Simulation summary

crystal  space group  system  method  result
Ru$_3$Pd$_3$Al$_5$Sn  #35  +1% biaxial strain in the (001) plane  r²SCAN  maximum first-shell Al–neighbour separation r$_{max}$ 3.181 Å; perpendicular strain ε$_⊥$ along the (001) normal -0.812 %
Mn2Co3Al  Cmmm  +1% uniaxial strain along [001]  GGA-PBEsol  maximum first-shell Al–neighbour separation r$_{max}$ 2.870 Å; ⟨ε$_⊥$⟩ -0.357 %
monoclinic Cd₂Al₂SiGeO₈F₂  C2, No. 5  uniaxial [010] strain of -0.8%  HSE  maximum first-shell Al–neighbour separation r$_{max}$ 1.902 Å; ⟨ε$_⊥$⟩ 0.284 %
ordered In$_{0.4}$Ga$_{0.4}$Al$_{0.2}$Sb  #20  -  r²SCAN  maximum first-shell Al–neighbour separation r$_{max}$ 2.679 Å